DFT results

| Crystal | Space group | Case | Theory | Remark | Substitution energy [eV] |
|---|---|---|---|---|---|
| Mo3S4SeTe | Cm | I substituting for S (site 1 of 4), 1 in 20 | MACE-MPA-0 (machine-learned potential) | doubtful: it includes the strain energy of another functional's geometry | 1.43 |